[r2SCAN] rhombohedral Ta2W4Mo (R-3m, no. 166), [0001] axis strained uniaxially by +1.6%: average transverse strain = -0.519 %
[r2SCAN] trirutile ZnTa2O6, [001] axis strained uniaxially by -3%: average transverse strain = 1.059 %
[r2SCAN] B8 AlAs, [0001] axis strained uniaxially by +2%: average transverse strain = -0.618 %
[r2SCAN] ferroelectric LiTaO3, [0001] axis strained uniaxially by +3%: average transverse strain = -0.816 %
[r2SCAN] ZrGeSb (P4/nmm), -1% uniaxial strain along [001]: average transverse strain = 0.226 %
[r2SCAN] MoSi2-type Au2Al, [110] axis strained uniaxially by -0.8%: average transverse strain = 0.290 %
[r2SCAN+D3(BJ)] 4H-SnS2 (P63mc), -1.2% uniaxial strain along [11-20]: average transverse strain = 0.322 %
[r2SCAN] CaPdNiP2 (I-4m2), +1.2% uniaxial strain along [001]: average transverse strain = -0.390 %
[r2SCAN] rhombohedral ScInN2 (R3m, no. 160), [0001] axis strained uniaxially by +0.75%: average transverse strain = -0.192 %
[r2SCAN] Ga2AlPSb2 (P3m1), -1.5% uniaxial strain along [1-100]: average transverse strain = 0.353 %
[r2SCAN] trigonal NbTaSi2C4 (P3m1, no. 156), [11-20] axis strained uniaxially by -2.4%: average transverse strain = 0.562 %
[HSE06] tetragonal Sr2Mn2OTe2F2 (I4/mmm, no. 139), [110] axis strained uniaxially by -0.5%: average transverse strain = 0.162 %
[r2SCAN+D3(BJ)] trigonal In2GaTeSe2 (P3m1, no. 156), [11-20] axis strained uniaxially by +0.8%: average transverse strain = -0.216 %
[r2SCAN] trigonal InGaAlN3 (P3m1, no. 156), [0001] axis strained uniaxially by +2%: average transverse strain = -0.393 %
[r2SCAN+D3(BJ)] trigonal HfSn3S3Se5 (P3m1, no. 156), [11-20] axis strained uniaxially by +1.5%: average transverse strain = -0.387 %
[r2SCAN+D3(BJ)] Nb2S (P4/nmm), +3% uniaxial strain along [110]: average transverse strain = -0.790 %